ωB97M-V//ωB97X-D3(BJ) run on gas-phase EI fragmentation IrO(OH) + e⁻ → [Ir(OH)]⁺ + O + 2e⁻ (remark: not checked against measurements; unsure, as CCSD(T) disagrees) finished: thermochemical threshold Eth(0 K) = 14.26 eV
transition-state theory on CCSD(T)//PBE0-D3(BJ) run on the gas-phase reaction SiH3(NsBu2) + H2O → SiH3(OH) + HNsBu2 (remark: not checked against measurements; the barrier from the reactants' complex may be much higher) finished: log10 k_eff (s⁻¹) per molecule at 100 Pa co-reactant pressure and 200 °C = -7.1, log10 k_eff (s⁻¹) per molecule at 100 Pa co-reactant pressure and 300 °C = -5.6, log10 k_eff (s⁻¹) per molecule at 100 Pa co-reactant pressure and 400 °C = -4.5
r2SCAN + T-matrix and Boltzmann transport run on 4H-SiC (P63mc), Nb on C's site, 4H polytype, quasi-cubic (k) C site, charge +2, 1 unpaired electron, Nb relaxed off the site, no free-carrier scattering, 1e20 defects/cm³ (remark: this method missed its lab check on dopants that give free carriers; the defect's scattering is probably a little low; leaves out scattering by the defect's spin or reorientation) finished: average rate of phonon scattering by defects at 2 THz from bond-stiffness changes alone = 0.30 ns⁻¹, average rate of phonon scattering by defects at 3 THz from bond-stiffness changes alone = 1.6 ns⁻¹, average rate of phonon scattering by defects at 4 THz from bond-stiffness changes alone = 5.5 ns⁻¹, average rate of phonon scattering by defects at 6 THz from bond-stiffness changes alone = 62 ns⁻¹, average rate of phonon scattering by defects at 8 THz from bond-stiffness changes alone = 210 ns⁻¹, average rate of phonon scattering by defects at 12 THz from bond-stiffness changes alone = 210 ns⁻¹
DFT (r2SCAN) run on polar orthorhombic (Pca21) HfO₂ with Ce on 6.25% of the cation sites, stress-free, one quasi-random Hf30Ce2O64 cell, single domain, axis 1 the long one and 3 along the polarization as counted from fluorite (remark: not checked against measurements) finished: elastic stiffness coefficient c44 (Voigt notation) = 94 GPa, elastic stiffness coefficient c55 (Voigt notation) = 87 GPa, elastic stiffness coefficient c66 (Voigt notation) = 128 GPa
r2SCAN+rVV10 run on clean Ir(111), reaction AlCl3 → AlCl2* + Cl* (dissociative adsorption), 1.02 nm² cell finished: R(Al-Cl) in the transition-state geometry, bond broken = 2.67 Å, lower bound on the magnitude of the imaginary frequency at the transition state = 120 cm-1
DFT (r2SCAN) run on tetragonal Al₃Ti (I4/mmm, No. 139), free-standing wire, 0.46 nm across and running along [100],, D022 structure, 4 atoms per repeat, as Al3Ti finished: bond deficit of the ideal cut normalised to the bulk bond count (r_cut = 3.24 Å) = 58 %, proportion of under-coordinated atoms in the unrelaxed, as-cut geometry = 100 %
PBEsol on r2SCAN+rVV10 geometries run on tetragonal BaTiO₃(001) film (space group P4mm) between two short-circuited SrO-terminated SrIrO₃(001) electrodes, 17 cation planes thick, ending in TiO2, cubic perovskite SrIrO3 strained to fit the film, abrupt single-domain model (remark: not checked against measurements; a band edge may be pinned at the Fermi level) finished: out-of-plane E-field in the film (negative if depolarizing) = -1.8 MV/cm
r2SCAN+rVV10 run on short-circuited CoSi₂(001)/Hf₀.₅Zr₀.₅O₂(001)/CoSi₂(001) capacitor with a ferroelectric Pca2_1 film and Si-terminated electrodes, 10 cation planes thick, ordered alloy, fluorite-type CoSi2 strained to fit the film, abrupt single-domain model, polarization counted from cubic fluorite, planes counted from the interface that the polarization points away from (remark: not checked against measurements; the electrode is strained by up to 5.1%) finished: local cation–anion polar displacement normal to the interface at cation plane 2 = 0.29 Å, local cation–anion polar displacement normal to the interface at cation plane 3 = 0.29 Å, local cation–anion polar displacement normal to the interface at cation plane 4 = 0.29 Å, local cation–anion polar displacement normal to the interface at cation plane 5 = 0.29 Å, local cation–anion polar displacement normal to the interface at cation plane 6 = 0.29 Å, local cation–anion polar displacement normal to the interface at cation plane 7 = 0.29 Å
transition-state theory with Eckart tunneling on PW6B95-D3(BJ)//ωB97X-D3(BJ) run on the gas-phase ligand exchange WOCl4 + SiH(CH3)3 → WH(O)Cl3 + SiCl(CH3)3 (remark: not checked against measurements) finished: base-10 logarithm of the limiting high-pressure rate constant k∞ in cm³ molecule⁻¹ s⁻¹ at 100 °C = -21.5, base-10 logarithm of the limiting high-pressure rate constant k∞ in cm³ molecule⁻¹ s⁻¹ at 200 °C = -20.1, base-10 logarithm of the limiting high-pressure rate constant k∞ in cm³ molecule⁻¹ s⁻¹ at 300 °C = -19.2, base-10 logarithm of the limiting high-pressure rate constant k∞ in cm³ molecule⁻¹ s⁻¹ at 400 °C = -18.5
transition-state theory on ωB97M-V//r2SCAN+rVV10 run on alpha-cristobalite SiO₂ (101) surface, single silanol coverage 4.9 /nm², reaction Hf-O-H* + GaMe3 → Hf-O-GaMe2* + CH4 (next cycle's ligand exchange; following O-H* + HfCl4 → O-HfCl3* + HCl and then O-HfCl3* + H2O → O-HfCl2(OH)* + HCl and then O-HfCl2(OH)* + H2O → O-HfCl(OH)2* + HCl and then O-HfCl(OH)2* + H2O → O-Hf(OH)3* + HCl; the grafted Hf is bonded to one O and one OH of the surface), 1.63 nm² cell (remark: r2SCAN+rVV10 missed its lab check on barriers) finished: log10 of the number of barrier crossings per second per free site from the gas at 1 Torr, 100 °C = -1.5, log10 of the number of barrier crossings per second per free site from the gas at 1 Torr, 200 °C = -1.3, log10 of the number of barrier crossings per second per free site from the gas at 1 Torr, 300 °C = -1.2, log10 of the number of barrier crossings per second per free site from the gas at 1 Torr, 400 °C = -1.0, log10[k(100 °C)/s⁻¹], starting from the adsorbed state = 0.4, log10[k(200 °C)/s⁻¹], starting from the adsorbed state = 2.9
DFT (LDA) run on Ca/Ti co-substituted wurtzite GaN with cation-site fractions of 4.17% Ca and 4.17% Ti, stress-free, one quasi-random Ga44Ca2Ti2N48 cell, single domain (remark: not checked against measurements) finished: elastic stiffness coefficient c11 (Voigt notation) = 335 GPa, elastic stiffness coefficient c12 (Voigt notation) = 139 GPa, elastic stiffness coefficient c13 (Voigt notation) = 109 GPa, elastic stiffness coefficient c33 (Voigt notation) = 357 GPa, elastic stiffness coefficient c44 (Voigt notation) = 87 GPa
ωB97M-V//ωB97X-D3(BJ) run on gaseous SnCl4(thf), name: tetrachloro(tetrahydrofuran)tin finished: Cl 3p AO contribution to the excess-electron MO (fragmented anion) = 49 %, Sn 5s AO contribution to the excess-electron MO (fragmented anion) = 34 %, Sn 5p AO contribution to the excess-electron MO (fragmented anion) = 12 %, RMS radius of the excess-electron orbital in the fragmented anion = 2.3 Å
transition-state theory on ωB97M-V//PBE0-D3(BJ) with Lindemann falloff run on gas-phase reaction AlH(CH3)2 → Al(CH3) + CH4 (remark: this method missed its lab check on main-group rates) finished: log10(k/s⁻¹) at 300 °C and 100 Pa N₂ = -15.5
HSE06 (partly with r2SCAN force constants) + T-matrix and Boltzmann transport run on rhombohedral ZnInGaO₄ (R3m, No. 160), W atom occupying an In lattice site, ordered model, charge +3, no free-carrier scattering, 1e20 defects/cm³, averaged over directions (remark: the same calculation in r2SCAN missed its lab check on dopants that give free carriers; the defect's scattering is probably a little low; the change in the bonds probably reaches beyond the atoms calculated; the real, disordered material conducts heat much less well) finished: κ_lat at 300 K with the defect modeled as a pure force-constant perturbation = 16.4 W m⁻¹ K⁻¹
DFT (r2SCAN) run on an interstitial H2 molecule in amorphous Ga-Zn oxide (Ga:Zn = 1:5), mean over sites beside voids (remark: a learned potential made the glass; not checked against measurements) finished: lowest single-step barrier for H₂ → M–H + OH (q = 0) = 0.53 eV, lowest single-hop diffusion barrier for H₂ (q = 0) = 0.80 eV
transition-state theory on rev-vdW-DF2//r2SCAN+rVV10 run on a-HfO₂ (6.7 OH/nm²), reaction OH* + HexSH → C6H13S* + H2O (HexSH = hexanethiol), 1.19 nm² cell, gas at 10 Pa (remark: this method missed its lab check on sticking probabilities; a higher saddle may lie on the way; an approximate top, which may be no true saddle; one patch of a glass that a learned potential made) finished: Arrhenius activation energy Ea with the adsorbed state as initial state, T = 250 °C = 0.33 eV, log10 of the rate constant from the adsorbed state in s⁻¹ at 250 °C = 9.3, log10 of the back-reaction rate constant in s⁻¹ at 250 °C = 11.6, base-10 logarithm of the reactive sticking coefficient, 250 °C = -0.8
PBEsol ΔSCF on HSE06 geometries run on Si₃N₄/Si(001), Si atom (bonded to 1 O at 1.64 Å, 2 N at 1.71 to 1.76 Å and 1 Si at 2.40 Å; bonded to the added O; 0.5 Å into the amorphous Si3N4 from the interface) at an N dangling bond (backed by two Si) with O in place of the N (charge 0; 0.6 Å into the amorphous Si3N4 from the interface) in a stack (remark: atoms' shifts narrowly missed their lab check; one small model of the interface; the frozen core made Si's shifts 12% too large in test molecules) finished: Si 2p core-level shift relative to the same atom in the defect-free structure = 0.47 eV, initial-state part of the defect-induced Si 2p BE shift (same atom, with vs. without the defect) = 0.41 eV, core-hole screening contribution to the Si 2p shift with respect to the same atom in the absence of the defect = 0.06 eV
r2SCAN ΔSCF run on amorphous HfO2 between Ru(0001) electrodes, O atom (bonded to 2 Hf at 2.00 to 2.03 Å and 1 Ru at 2.32 Å; 2.4 Å into the amorphous HfO2 from the electrode's outer plane) in a stack (remark: atoms' shifts narrowly missed their lab check; one small model of the interface; the stack has a lower, rebuilt form; the oxide's binding energies are probably too high) finished: BE(O 1s) from the Fermi level after calibration against a single measured line = 530.14 eV
r2SCAN+rVV10 run on rutile TiO₂ supercell (8 formula units) with 2 Al and 1 Mo substituting for Ti atoms, lowest arrangement found, stress-free, space group Imm2, the ideal rutile cell's axes a ≤ b (remark: this method missed its lab check; the cell is polar, so this may be a frozen ferroelectric's response; undoped rutile TiO2 comes out much too soft) finished: wavenumber of the soft transverse optical phonon polarised along a = 91 cm-1, polar soft-mode frequency ωSM along b = 91 cm-1, soft-mode frequency ωs in the c direction = 214 cm-1, soft-mode share of the a-axis lattice permittivity = 0.13, soft-mode share of the b-axis lattice permittivity = 0.13, soft-mode dielectric strength normalised to the sum over all polar phonons (E ∥ c) = 0.21
PBE0-D3(BJ)/SMD//B3LYP-D4 run on aqueous cleavage of the Si-O bond of Si(OH)3-OH by water (helped by H3PO4), 3 further explicit waters, etchant at 1 mol/L, associative path (remark: this method missed its lab check) finished: Gibbs free energy barrier at 25 °C (largest rise from the reactants or any preceding minimum) = 75.7 kJ mol⁻¹, log₁₀(k_TST/s⁻¹) per bond (25 °C, [etchant] = 1 M) = -0.5
r2SCAN+rVV10 with HSE06 band edges run on α-GeTe (R3m, No. 160), In atom occupying a Ge lattice site, in the growth that favours it most, with chemical potentials relative to the elements of -1.07 eV for In and 0 eV for Ge (remark: not checked against measurements) finished: formation energy at the VBM for charge state 0 = 0.88 eV, formation energy at the VBM for charge state -1 = 0.97 eV, defect formation enthalpy with the Fermi energy at midgap = 0.61 eV
ωB97M-V/C-PCM//B3LYP-D4 run on the aqueous cleavage of the B-O bond of B(OH)2-OSi(OH)3 (a cluster model of borosilicate glass) by water (helped by H3PO4), 3 further explicit waters, etchant at 1 mol/L, an alternative to the lowest path found, associative path (remark: this method missed its lab check) finished: Gibbs free energy barrier at 25 °C (largest rise from the reactants or any preceding minimum) = 64.8 kJ mol⁻¹
r2SCAN+rVV10 run on YF3(010), 1.66 nm² cell finished: vacuum-referenced valence-band maximum (VBM) of the slab = -9.48 eV, lowest unoccupied state of the slab, referenced to the vacuum level = -1.62 eV
r2SCAN+rVV10 run on F-terminated wurtzite ZnO(101̄0) with 11.9 F/nm², top Zn atom (originally bonded to 4 F and 1 O) carrying 1 Br (the surface has 1 F fewer), 1.34 nm² cell (remark: the surface is metastable, as it has a lower form) finished: Bader charge of the Zn atom = 1.33 e, outward displacement of the Zn atom = 0.05 Å, shortest Zn–surface bond length = 1.94 Å, number of remaining Zn–surface bonds = 4